First-principles data

When Ca3Mg5Si8O24 (P1) is calculated with DFT-r2SCAN, the nearest-neighbour bond length d(Si–O) is 1.58 Å, the nearest-neighbour bond length d(Mg–O) is 2.01 Å and the nearest-neighbour bond length d(Ca–O) is 2.28 Å.

When PbCuO2Cl (Cmcm) is calculated with DFT-r2SCAN, the nearest-neighbour bond length d(Cu–O) is 1.82 Å, the nearest-neighbour bond length d(Pb–O) is 2.55 Å and the nearest-neighbour bond length d(Pb–Cl) is 3.05 Å.

When TlZrPS5 (P-1) is calculated with r²SCAN+rVV10, the nearest-neighbour bond length d(P–S) is 1.98 Å, the nearest-neighbour bond length d(Zr–S) is 2.43 Å and the nearest-neighbour bond length d(Tl–S) is 3.20 Å.

When Y8Zn2Ga (C2/m) is calculated with DFT-r2SCAN, the nearest-neighbour bond length d(Y–Zn) is 2.84 Å and the nearest-neighbour bond length d(Y–Ga) is 3.05 Å.